Simulation summary

With LAK on r²SCAN geometries, we obtain for a Zn atom (bonded to 4 O; 3.28 Å from the defect) at an O vacancy (charge 0; the missing O was bonded to 1 In and 2 Ga; nearest metals Ga at 1.7 Å, In at 2.0 Å, Ga at 2.1 Å, Ga at 3.0 Å and Zn at 3.3 Å) in InGaZnO₄ quenched into the amorphous state at 270 K ps⁻¹ (remark: such values missed their lab check; a learned potential made the glass) a ⁶⁷Zn quadrupolar coupling constant C_Q of 28.7 MHz.